Computed values

As measured, Nb2O5 (phase not stated) has an ionisation energy of 7.79 eV. r²SCAN gives a (010) slab of orthorhombic Nb2O5 (niobium pentoxide) (Pmmn) (19.3 Å film) an ionization energy of 6.09 eV.

revTPSS predicts that tetragonal ordered Al0.5In0.5N (110) (P4/mmm) (8.8 Å film) has an ionization energy of 3.71 eV.

HSE06@PBE gives monoclinic Rb4PdPtC4 (010) (C2/m) (8.0 Å film) an ionization energy of 3.35 eV.

GGA-PBE predicts that ilmenite-type zinc metastannate (0001) (9.5 Å film) has an ionization energy of 6.89 eV.

GGA-PBE gives a (11-20) slab of trigonal BaHfS3 (barium hafnium sulfide) (P3m1) (6.7 Å film) an ionization energy of 5.41 eV.

PBE+D3(BJ) predicts that a 2D sheet of monoclinic HfSn2S6 (C2/m) (1 layer) has an ionization energy of 6.58 eV.

PBEsol+D3(BJ) gives a 2D sheet of monoclinic ordered SnS0.5Se1.5 (Pm) (2 layers) (remark: doubtful) an ionization energy of 6.09 eV.

GGA-PBEsol predicts that a (11-20) slab of trigonal MgGeN2 (magnesium germanium nitride) (P3m1) (6.4 Å film) has an ionization energy of 5.08 eV.